Computed values

Formula; Space group; System; Method; Remark; Theoretical direct gap E_g,dir [eV]
MgCePd2P2; P-3m1; -; PBEsol; doubtful: the gap is so narrow that the bands may be crossed or inverted; 0.169
RbKZnSe; F-43m; at the lattice parameters of RbKZnTe; PBEsol; -; 1.635
strontium trisulfide; Aea2; under biaxial strain of +1.2% in the (001) plane; B3LYP; -; 2.599
AgAlPbS4; C2; -; HSE06; -; 1.077